Computed values

formula	space group	system	functional	remark	result
beta-Ga2O3	C2/m	vanadium (V, which isn't a vacancy) on Ga's site, on the Ga site with 6 O neighbours at a mean 2.00 Å, net spin 1 μB at charge +1 and 2 μB at charge 0	HISS	the host also self-traps holes; such values missed their lab check	vertical emission energy for radiative capture of a hole by the defect in charge state 0 1.44 eV; vertical absorption energy for exciting a valence band electron to the defect at charge +1 3.67 eV
m-HfO2	-	oxygen monovacancy neighboring titanium substituting for hafnium (V_O–Ti_Hf), on the O site with 3 Hf neighbours at a mean 2.08 Å, net spin 0 μB at charge +2 and 1 μB at charge +1	HISS	such values missed their lab check	vertical transition energy for radiative electron capture, initial charge state +2 2.12 eV; optical ionization energy (vertical) for electron detrapping from charge +1 4.45 eV
4H-SiC	-	magnesium substituting for silicon neighboring a carbon-on-silicon antisite defect (Mg_Si–C_Si), on the hexagonal site of Si and the quasi-cubic site of Si, net spin 3 μB at charge +1 and 2 μB at charge 0	HSE06	the spin is unsure; such energies were too low in their lab check	vertical transition energy for radiative electron capture, initial charge state +1 2.49 eV; optical ionization energy (vertical) for electron detrapping from charge 0 3.13 eV; vertical absorption energy for exciting a valence band electron to the defect at charge +1 0.65 eV
anatase TiO2	-	germanium substituting for titanium (Ge_Ti), net spin 1 μB at charge +1 and 0 μB at charge 0	r2SCAN	one charge would lose its carrier to a band; such energies were too low in their lab check	vertical transition energy for radiative electron capture, initial charge state +1 1.51 eV
c-Si	-	substitutional tin atom neighboring a substitutional selenium atom (Sn_Si–Se_Si), net spin 1 μB at charge +1 and 0 μB at charge 0	DD-r2SCAN	such values missed their lab check	vertical transition energy for radiative electron capture, initial charge state +1 0.22 eV; optical ionization energy (vertical) for electron detrapping from charge 0 0.26 eV; vertical emission energy for radiative capture of a hole by the defect in charge state 0 0.89 eV; vertical absorption energy for exciting a valence band electron to the defect at charge +1 0.93 eV
β-Si3N4	-	titanium substituting for silicon neighboring carbon substituting for silicon (Ti_Si–C_Si), net spin 1 μB at charge +1 and 0 μB at charge 0, in a metastable form at charge +1	HISS	such values missed their lab check	vertical transition energy for radiative electron capture, initial charge state +1 5.16 eV; vertical absorption energy for exciting a valence band electron to the defect at charge +1 1.47 eV
cubic Y2O3	Ia-3	interstitial O, net spin 1 μB at charge -1 and 0 μB at charge -2	r2SCAN	one charge is never the lowest (negative U); such energies were too low in their lab check	vertical transition energy for radiative electron capture, initial charge state -1 2.19 eV
α-Al2O3	-	oxygen monovacancy neighboring lanthanum substituting for aluminum (V_O–La_Al), net spin 1 μB at charge +3 and 0 μB at charge +2	DD-r2SCAN	such values missed their lab check	vertical transition energy for radiative electron capture, initial charge state +3 7.10 eV; vertical absorption energy for exciting a valence band electron to the defect at charge +3 3.05 eV
monoclinic ZrO2	-	cadmium substituting for zirconium (Cd_Zr), net spin 2 μB at charge +2 and 1 μB at charge +1	r2SCAN	the same atoms are lower as another defect; one charge would lose its carrier to a band; depends on the cell's size; such energies were too low in their lab check	vertical transition energy for radiative electron capture, initial charge state +2 3.98 eV
wurtzite AlN	P63mc	Si on Al's site next to a vacancy of Al, net spin 2 μB at charge +2 and 3 μB at charge +1, in a metastable form at charge +2	r2SCAN	may be a broken-symmetry spin state; the spin is unsure; the pair isn't bound at some charges; one charge would lose its carrier to a band; such energies were too low in their lab check	vertical transition energy for radiative electron capture, initial charge state +2 4.76 eV; vertical absorption energy for exciting a valence band electron to the defect at charge +2 0.15 eV